Simulation summary

unpassivated (110) face of rutile-structured TiO$_{2}$, ordered monolayer of the thiol C10H5F17S (R-SH → RS* + H*, R = 1H,1H,2H,2H-perfluorodecyl, H* on a surface anion)
functional: r2SCAN+rVV10 on rev-vdW-DF2 geometries
remark: this kind of calculation missed its lab check; sensitive to the slab's thickness; at one density or more, protons moved, so the layer isn't quite the equation's product
grafting density giving the lowest per-molecule energy (of 2.09, 2.61 and 3.49): 2.09 molecules/nm²

Zn migration along the Σ5 (210)[001] symmetric tilt grain boundary in fcc Ir
functional: DFT-PBEsol
remark: the same calculation in r2SCAN missed its lab check
activation energy Q for diffusion parallel to [001], incl. any defect formation: 2.42 eV
activation energy Q for diffusion parallel to [1$\bar{2}$0], incl. any defect formation: 3.18 eV
minimum activation energy over directions, referenced to bulk diffusion: -2.02 eV
minimum Q$_{gb}$ plus segregation energy, relative to lattice diffusion: -2.25 eV

amorphous In-Ga-Zn oxide (In:Ga:Zn = 3:1:1), O atom (of a hydroxyl; neighbours In at 2.27 Å (which has 5 O), In at 2.28 Å (5 O), In at 2.29 Å (6 O); H at 0.967 Å; 0.97 Å from the defect) at interstitial H (charge +1; as a hydroxyl; nearest metals In at 2.5 Å, Ga at 2.6 Å, In at 2.7 Å, In at 2.7 Å and In at 2.7 Å)
functional: HSE06 ΔSCF on r2SCAN geometries
remark: a learned potential made the glass; without the cell's charged background, about 0.2 eV higher per unit of positive charge
O 1s BE shift vs. mean O BE of the defect-free film: 1.85 eV

reaction Ru(acac)2(CO)2* → Ru(acac)2(CO)* + CO* on Ru(10-11), acac: acetylacetonate
functional: optB88-vdW//rev-vdW-DF2
remark: this method puts whole depositions too far uphill
Δ$_{r}$E for separately adsorbed species: -0.93 eV

gallium zinc oxide (amorphous, 1 Ga per 2 Zn), O atom (neighbours Ga at 1.85 Å (which has 4 O), Zn at 1.92 Å (4 O), Zn at 1.94 Å (4 O)), sample 1, generated by quenching, no defect introduced, smeared by 1 eV, energy axis anchored to the peak position measured for ZnO
functional: r2SCAN with a full core hole
remark: such values missed their lab check; a learned potential made the glass
rising-edge energy at 0.25 Mb in the O K-edge absorption spectrum: 532.14 eV
centroid energy of the O K-edge absorption spectrum between 528 and 548 eV: 538.74 eV
photon energy of the 1st of 5 absorption maxima at the oxygen K edge: 533.3 eV
position of the 2nd of 5 oxygen K-edge absorption peaks: 536.0 eV
O K-edge photoabsorption peak location (no. 3 of 5): 539.8 eV
O K-edge XAS peak position (4th of 5 peaks): 541.9 eV

bixbyite In$_{2}$O$_{3}$, aluminum–nitrogen complex ($\mathrm{Al_{In}}$–$\mathrm{N_{O}}$), charge +2, spin 1/2, on the In site with 6 O at a mean 2.19 Å, about C1 symmetry, nucleus: N with 1 O at 1.37 Å, 1 Al at 1.91 Å and 1 In at 2.53 Å, part of the defect and with the most spin
functional: DD-PBE0 on HSE06 geometries
isotropic part of the nitrogen-14 hyperfine tensor: 28.5 MHz
¹⁴N anisotropic hyperfine constant b (A∥ = a + 2b): 35.6 MHz
quadrupolar coupling constant C$_{Q}$ for nitrogen-14: -5.98 MHz
Voronoi atomic spin population ρ: 0.711 electrons

amorphous phase of Hf$_{2}$Si$_{2}$O$_{5}$N$_{2}$, one Ar atom, most favorable site in one cell, center to nearest glass atom 2.61 Å before insertion, shortest contact after insertion 2.81 Å for Ar–O
functional: r2SCAN on r2SCAN+rVV10 geometries
remark: not checked against measurements; a learned potential made the glass
solution energy (relative to the free gas, negative if bound): 0.46 eV

HfO$_{2}$ (polar orthorhombic, No. 29) doped with Mg and Mo on 6.25% and 6.25% of the cation sites respectively, cell and ions relaxed to zero stress, single Hf$_{28}$Mg$_{2}$Mo$_{2}$O$_{64}$ SQS cell
functional: r2SCAN+rVV10
remark: not checked against measurements
average ion-clamped dielectric constant ε$_{∞}$: 4.93

CuAu-I ordered InGaAs2 [P-4m2], In on As's site, an ordered alloy, in its lowest form at each charge
functional: DFT-HSE06
remark: the spin is unsure; not checked against measurements
defect level E(+1/0) − E$_{v}$, hydrostatic strain with ΔV/V₀ = -1.5%: 0.162 eV
defect level E(+1/0) − E$_{v}$, hydrostatic strain with ΔV/V₀ = +1.5%: 0.223 eV
(+1/0) charge transition level above the VBM at +2% biaxial strain in the (001) plane: 0.416 eV
thermodynamic transition level (+1/0) relative to the valence band maximum, uniaxial stress along [100] (tetragonal axes) giving -1% strain, energetically preferred orientation: 0.080 eV
thermodynamic transition level (+1/0) relative to the valence band maximum, uniaxial stress along [100] (tetragonal axes) giving +1% strain, energetically preferred orientation: 0.198 eV

t-Hf$_{0.5}$Zr$_{0.5}$O$_{2}$ (100) slab in vacuum (P42/nmc, 8 cation layers), indexed with a = 3.6 Å, b = 3.6 Å, c = 5.2 Å, alternating Hf/Zr layers, coverage of 1 NH$_{3}$ per 37 Å² surface cell on each side
functional: PBEsol on r2SCAN+rVV10 geometries
remark: not checked against measurements; it may have no barrier to the lower form; only metastable
specific surface energy (mean of both faces, relative to the crystal and free NH3 at 0 K): 0.90 J m-2
E$_{form}$ from bulk monoclinic P21/c and free molecular NH$_{3}$ at 0 K: 365.7 meV per cation

MgO [Fm-3m], Fe on Mg's site, charge +2, spin 2, about D4h symmetry, nucleus: Mg with 6 O at 2.05 to 2.16 Å, 3.01 Å from the atom with the most spin, mean of 8 alike
functional: DFT-HSE06
²⁵Mg quadrupolar coupling constant C$_{Q}$: 2.40 MHz
asymmetry parameter of the electric-field-gradient (EFG) tensor: 0.61
Voronoi atomic spin population ρ: 0.000 electrons

an O vacancy with added 2 F near the interface of SiO2 on Si(001) (model 3), 0.3 Å into the Si from interface 1
functional: DFT-r2SCAN
remark: one site in one model; shallow levels aren't counted; includes a wider rearrangement of the stack
q for all E$_{F}$ within the Si band gap: 0.00 e

α-cristobalite SiO$_{2}$(101) with a single-silanol density of 4.9 nm⁻², band of the bend of OH bonded to Si (mixed with the Si-O stretch of OH bonded to Si; one mode per cell) at the reacting site before the step O-MoCl4* + SiH4 → O-MoHCl3* + SiH3Cl (earlier: MoCl5 binds at O-H and loses Cl as HCl), computational cell 1.6 nm² in area
functional: rev-vdW-DF2
remark: such values missed their lab check in r2SCAN+rVV10
ν̃_harm: 877 cm^-1

TiSi2 [Cmcm], S trapped at a vacancy of Si, the lowest of the inequivalent Si sites
functional: r2SCAN+rVV10 on rescaled r2SCAN geometries
remark: not checked against measurements; includes the vacancy's move to another kind of site
common logarithm of the vacancy content per matrix atom that puts half of the S in S–vacancy complexes at 100 °C: -65.9
common logarithm of the vacancy content per matrix atom that puts half of the S in S–vacancy complexes at 400 °C: -36.7
common logarithm of the vacancy content per matrix atom that puts half of the S in S–vacancy complexes at 800 °C: -23.2

Se_N substitutional at a three-Ga-backed N dangling-bond site near a SiO$_{2}$/polar-face GaN interface, 1.1 Å deep in GaN, interface 2, N-face (000$\bar{1}$) GaN/SiO$_{2}$
functional: DFT-HSE06
remark: one site in one model
integrated spin density in charge state 0: 0.00 μ_B
shortest bond length of the Se atom, to Ga, charge state 0: 2.317 Å
IAO charge of the Se atom, charge state 0: 0.04 e

MFM capacitor at V = 0 (film: Pca21 HfO$_{2}$ (111), both electrodes: Ru (0001)), 6 cation planes thick, hcp Ru strained to fit the film, abrupt single-domain model, polarization counted from cubic fluorite, with 1/2 O removed for each outermost cation at its top interface, polarized away from the top interface
functional: PBEsol with a finer k-mesh on r2SCAN+rVV10 geometries
remark: not checked against measurements; includes any change in the interface's reconstruction
reduction energy of the stoichiometric interface (relative to O$_{2}$ at 0 K, uncorrected): 3.70 eV per O removed